Calculated properties

compound & symmetry & case & method & remark & result \\
\hline
reaction 3 Hf(N(CH3)2)3Cp(g) + 4 NH3(g) → Hf3N4(s) + 3 CpH(g) + 9/2 C2H4(g) + 9 HCN(g) + 18 H2(g) & - & - & r2SCAN+rVV10//rev-vdW-DF2 & this method missed its lab check, putting depositions too far uphill & electronic reaction energy 24.03 eV; reaction free energy with each gas at 1 bar (200 °C) 1.46 eV; reaction free energy with each gas at 1 bar (300 °C) -2.24 eV; reaction free energy with each gas at 1 bar (400 °C) -5.96 eV \\
Si(100)-2×1 fully terminated by H–Si–Si–H dimers & - & reaction Si-H* + AlCl3 → Si-Cl* + AlHCl2 (ligand's swap with surface hydrogen), computational cell spanning 1.18 nm^2 & r2SCAN+rVV10 & not checked against measurements & activation barrier (from the adsorbed state) 0.87 eV; transition-state energy (relative to the separated reactants) 0.11 eV; reverse barrier (from the adsorbed products) 0.33 eV; overall barrier (largest rise from any state to a later one, desorption included) 1.36 eV \\
wurtzite GaN & P6₃mc & rhenium-on-gallium substitution (Re(Ga)), charge +3, spin 1/2, about Cs symmetry, nucleus: Ga with 4 N at 1.91 to 2.09 Å, 3.29 Å from the atom with the most spin & hybrid DFT (HSE06) & - & quadrupole coupling eQVzz/h of ⁶⁹Ga 48.9 MHz; field-gradient asymmetry η 0.03; net spin on the atom (in its Voronoi cell) 0.002 electrons \\
OH-terminated anatase TiO₂(001) with 4.7 terminal OH groups per nm² & - & reaction O-H* + O-TiF3* → (O)2TiF2* + HF (later ligand exchange; following O-H* + TiF4 → O-TiF3* + HF; the grafted Ti is bonded to one O and one OH of the surface), 1.28 nm² simulation cell & rev-vdW-DF2//r2SCAN+rVV10 & not checked against measurements & reaction energy (to the separated products) 0.75 eV; reaction energy (to the adsorbed products, before desorption) 0.46 eV; desorption energy of the gaseous product 0.29 eV \\
otherwise clean Si₀.₅Ge₀.₅(001)-(2×1) coherently strained to Si (−2.0% strain) & - & reaction NH* → N* + H* (decomposition of an adsorbed fragment; the group's H moves to a surface Ge atom that is bonded to its site) bridging neighbouring atoms of two dimers in one row (Si and Si), 2.36 nm² simulation cell & RPBE//r2SCAN+rVV10 & not checked against measurements; one random arrangement of the alloy; the surface rearranged as it relaxed & reaction energy 0.80 eV; reaction energy (to the product, at the best site found) 0.51 eV \\
aqueous species Ce(C₁₀H₁₂N₂O₈)(OH)²⁻ & - & roughly pentagonal bipyramidal, doublet, ligand bound by 2 amine N and 4 carboxyl O; ligand, in any protonation state: ethylenediaminetetraacetate & B3LYP-D4/C-PCM with no outer waters & - & highest harmonic wavenumber 3831 cm-1 \\
hydroxylated monoclinic ZrO2(-111), with 4.5 bridging OH per nm² & - & reaction O-H* + Si2Cl6 → O-Si(SiCl3)Cl2* + HCl (first ligand exchange; SiCl3 = trichlorosilyl), 1.33 nm² cell & r2SCAN+rVV10 & - & highest occupied level of the slab (before the step, relative to vacuum) -6.53 eV; lowest unoccupied level of the slab (before the step, relative to vacuum) -2.10 eV; highest occupied level of the slab (after the step, with any gaseous product gone, relative to vacuum) -6.99 eV; lowest unoccupied level of the slab (after the step, with any gaseous product gone, relative to vacuum) -2.98 eV \\
N vacancy close to the GaN(0001)/HfO₂ interface & - & 4.1 Å into the GaN from interface 1 (Ga-face (0001) GaN against HfO₂), site bonded to 4 Ga & hybrid DFT (HSE06) & one site in one model; a metastable level; this method missed its lab check & transition level above valence band of GaN (0/-1) 3.03 eV; transition level below conduction band of GaN (0/-1) 0.18 eV; transition level above valence band of amorphous HfO2 (0/-1) 4.12 eV; transition level below conduction band of amorphous HfO2 (0/-1) 1.43 eV \\
amorphous oxide with a metal composition of In:Ga:Zn = 1:1:2 & - & O atom (bonded to 2 Ga and 1 Zn; 3.66 Å from the defect) at an O vacancy with one H 3.1 Å away (charge -1; as H on metal; the missing O was bonded to 2 Ga and 1 Zn; the metals nearest to the vacant site are In at 1.8 Å, Zn at 2.1 Å, Ga at 2.7 Å, In at 3.0 Å and Ga at 3.1 Å) & DFT (r2SCAN) & such values missed their lab check; a learned potential made the glass; it may ionize in a larger cell; metals trap two of the electrons, and in HSE06 such forms are almost never as stable as charge +1 & quadrupole coupling C_Q of ¹⁷O 4.92 MHz; field-gradient asymmetry η 0.14 \\
hydroxylated (-111)-oriented monoclinic HfO₂ surface with 2.3 × 10¹⁴ terminal and 2.3 × 10¹⁴ bridging OH per cm² & - & band of the bend of OH bonded to two Hf (mixed with the skeletal bend at Mo bonded to five F and two O; symmetric Mo-F stretch of F bonded to Hf and Mo; the lower in wavenumber of 2 such; one mode per cell) at the reacting site before the step O-MoF5* + H2O → O-MoF4(OH)* + HF (earlier: MoF6 binds at O-H and loses F as HF), slab model with a cell area of 1.3 nm² & r2SCAN+rVV10 & other bonds also changed, which the equation doesn't show; less sure, as it couples to atoms that were held & share of the named motion in the band 38 % \\
wurtzite AlN & - & interstitial cobalt atom (Coᵢ), q = -1 & HSE06 (partly with r2SCAN force constants) + T-matrix & not checked against measurements; the defect's scattering is probably a little low; a charged defect's resonance can depend on the cell's size; from a small supercell, whose images affect the defect strongly & lowest resonant phonon-scattering frequency (sharp or broad, from the scattering phase shifts) 4.4 THz \\
Ge-doped AlSb (F-43m, 6.25% of Sb sites substituted, 1.1×10²¹ cm⁻³) & - & neutral dopants in a periodic supercell, lattice constants fixed at the undoped r2SCAN+rVV10 values, without SOC & LAK on r2SCAN geometries & not checked against measurements & Fermi level below the valence band edge 0.272 eV; Fermi level below the conduction band edge 1.870 eV \\
Re_1 on Fe(100) & - & - & transition-state theory on RPBE & the same calculation in r2SCAN+rVV10 missed its lab check on barriers & rate per path of hopping in the easiest direction (25 °C) 22000 s⁻¹; rate per path of hopping in the easiest direction (100 °C) 830000 s⁻¹; rate per path of hopping in the easiest direction (250 °C) 5.3e+07 s⁻¹; rate per path of hopping in the easiest direction (400 °C) 5.3e+08 s⁻¹ \\
GaAlAs2 (P-4m2) with Se on 3.12% of the As sites (6.8×10²⁰ cm⁻³) & - & ordered alloy, periodic array of neutral dopants, at the undoped r2SCAN lattice, no spin-orbit coupling & TASK on r2SCAN geometries & not checked against measurements; the sampled k-points may miss some valleys & Fermi level above the conduction band edge 0.471 eV \\
α-quartz SiO₂ & P3₂21 & zirconium-on-silicon substitution complexed with a carbon-on-silicon substitution (Zr(Si)–C(Si)), charge +1, spin 1/2, about C1 symmetry, nucleus: Si with 4 O at 1.61 to 1.62 Å, 3.91 Å from the atom with the most spin & PBEsol on HSE06 geometries & the isotropic part lacks core polarization & isotropic ²⁹Si hyperfine coupling a 2.15 MHz; axial ²⁹Si hyperfine coupling b (A∥ = a + 2b) -0.25 MHz \\
beta-SiC & - & iron-on-silicon substitution (Fe(Si)), 3C polytype, charge +1, spin 1/2, about D2d symmetry, nucleus: Si with 4 C at 1.88 to 1.91 Å, 3.1 Å from the atom with the most spin, mean of 8 alike & PBEsol on HSE06 geometries & the ground state is unsure; may be spin-contaminated; not a gapped ground state in this method; the isotropic part lacks core polarization & isotropic ²⁹Si hyperfine coupling a -8.34 MHz; axial ²⁹Si hyperfine coupling b (A∥ = a + 2b) -1.35 MHz \\
gaseous Cu(PMe3) & - & name: (trimethylphosphine)copper & binary-encounter-Bethe (BEB) theory on G0W0 levels//ωB97X-D3(BJ) & not checked against measurements & peak total electron-impact ionization cross section 18.3 Å²; electron energy at the peak of the ionization cross section 72 eV \\
In(acac)3 adsorbed on hydroxylated bixbyite In2O3(111), with 3.4 bridging OH per nm² & - & coverage 0.56 per nm², intact & r2SCAN+rVV10 & partly dissociated, with a bond stretched by over 18%; a bond of the surface opens & shortest bond from adsorbate C to surface In 2.38 Å; shortest bond from adsorbate O to surface In 2.16 Å; shortest bond from adsorbate In to surface O 2.08 Å; shortest bond from adsorbate C to surface O 1.44 Å; shortest hydrogen bond (O-H···O, from the surface's H to the acceptor) 1.88 Å; largest change in In-O bond length on adsorption 1.591 Å \\
beta-Si3N4 & P63/m & Mg on Si's site next to Si on N's site, on the N site with 3 Si neighbours at a mean 1.73 Å, net spin 0 μB at charge +1 and 1 μB at charge 0 & HISS & from an extrapolated curve; such barriers missed their lab check, and real ones can be far lower & classical capture barrier from the configuration-coordinate curves (electron capture at charge +1) 1.29 eV \\
initially clean rutile SnO₂(110) with 2.3 O atoms per nm² each replaced by 2 Br atoms & - & in-plane supercell area: 1.29 nm2 & rev-vdW-DF2//r2SCAN+rVV10 & sensitive to the slab's thickness & shift of the vacuum level from the unmodified surface (against the potential deep in the slab) 0.03 eV \\
cubic diamond (C) & - & substitutional yttrium (Y(C)), +2 charge state, S = 3/2, near-C3v symmetry & PBEsol on HSE06 geometries & such values missed their lab check; the ground state is unsure; not corrected for spin contamination & zero-field splitting D (spin-spin part only) 1125 MHz; size of the zero-field splitting E (spin-spin part only) 0.00 MHz \\
reaction Mo(CH2CHCH2)Cp(CO)2* → MoCp(CO)2* + CH2CHCH2* on Mo(110) precovered with 9.1 CO per nm² & - & periodic surface cell of 1.75 square nanometres & harmonic transition-state theory on r2SCAN+rVV10//rev-vdW-DF2 & the same calculation in rev-vdW-DF2 missed its lab check on clean surfaces' barriers; the barrier may be far too high, as the path may not begin at the reactant's lowest pose; may be too fast, as any rise to the separated fragments isn't counted & log10 of the forward rate constant in s⁻¹ (200 °C) 2.0; log10 of the forward rate constant in s⁻¹ (300 °C) 4.1; log10 of the forward rate constant in s⁻¹ (400 °C) 5.5 \\
orthorhombic Hf₀.₅Zr₀.₅O₂(100)/amorphous SiO₂ stack & - & Zr atom (bonded to 1 H at 2.03 Å and 6 O at 2.07 to 2.50 Å; bonded to the added H; 1.4 Å into the orthorhombic Hf0.5Zr0.5O2 from the interface) at an O vacancy with added 2 H (charge +2; 0.7 Å into the amorphous SiO2 from the interface) in a stack & r2SCAN ΔSCF on HSE06 geometries & atoms' shifts narrowly missed their lab check; one small model of the interface; the alloy is an ordered stand-in; includes a wider rearrangement of the stack & core-level Zr 3d binding-energy shift (relative to the mean line inside the orthorhombic Hf0.5Zr0.5O2 without the defect) 0.75 eV \\
the aqueous cleavage of the Sn-O bond of Sn(OH)3-OIn(OH)2(H2O) (a cluster model of an oxide of In, Ga, Zn or Sn, such as IGZO or ITO) by HF2⁻ & - & 3 further explicit waters, etchant at 1 mol/L, a path on which the metal first binds the new group & ωB97M-V/C-PCM//B3LYP-D4 & this method missed its lab check; includes the metal's uptake of water; the metal may hold too few waters; forms with a further bridge, which can be much lower, were left out & Gibbs energy of the reactant complex relative to the separated reactants (25 °C) -103.5 kJ/mol; Gibbs energy of the first transition state relative to the separated reactants (Sn-F forms, 25 °C) -76.0 kJ/mol; Gibbs energy of the first intermediate relative to the separated reactants (with the bond whole and a new group other than water on the metal, 25 °C) -146.5 kJ/mol; Gibbs energy of the second transition state relative to the separated reactants (Sn-F forms, 25 °C) -103.7 kJ/mol; Gibbs energy of the second intermediate relative to the separated reactants (with the bond whole and a new group other than water on the metal, 25 °C) -171.7 kJ/mol \\